DFT results

PBEsol ΔSCF on r2SCAN+rVV10 geometries run on α-cristobalite SiO2(101) with 4.9 single silanols per nm², C atom (in C10H11HfO; bonded to H, 2 C and Hf; one of 10 alike) of the adsorbed product of the step O-Hf(C5H5)2Cl* + H2O → O-Hf(C5H5)2(OH)* + HCl (earlier: HfCp2Cl2 binds at O-H and loses Cl as HCl), coverage 0.61 per nm² (remark: not checked against measurements; the product may have lower forms) finished: core-level C 1s binding-energy shift (relative to C bonded to H, 2 C and Hf in gaseous HfCp2Cl2) = -0.23 eV